DFT results

Compound & Symmetry & Theory & Total magnetic moment per atom [μB/atom] \\
\hline
tetragonal Ni$_2$SeS & P$\bar{4}$ & r2SCAN+rVV10 & 0.00 \\